Computed values

Within anisotropic Eliashberg theory in PBEsol, tetragonal Ru₂Si₂Zr (I4/mmm) is found to have a T_c obtained by solving the anisotropic Eliashberg equations of 0.5 K.
LiHf2Re (Fm-3m) was studied in anisotropic Eliashberg theory in PBEsol, where its T_c obtained by solving the anisotropic Eliashberg equations equals 0.6 K.
Within anisotropic Eliashberg theory in PBEsol, tetragonal AuMoZr₂ (P4/mmm) is found to have a T_c obtained by solving the anisotropic Eliashberg equations of 1.8 K.
orthorhombic HfN₃Y₂ (Immm) was studied in anisotropic Eliashberg theory in PBEsol, where its T_c obtained by solving the anisotropic Eliashberg equations equals 0.3 K.